Calculations on an O atom (bonded to 2 Ge at 1.78 to 1.80 Å with an angle of 136°; 0.2 Å into the amorphous Al2O3 from the interface) in a stack of (001)Ge/Al2O3 structure with PBEsol ΔSCF on HSE06 geometries (remark: atoms' shifts narrowly missed their lab check; one small model of the interface) yield a core-level O 1s binding-energy shift (relative to the mean line inside the amorphous Al2O3) of -0.84 eV, an initial-state part of the O 1s shift (relative to the mean line inside the amorphous Al2O3) of 0.68 eV and a final-state (screening) part of the O 1s shift (relative to the mean line inside the amorphous Al2O3) of -1.52 eV.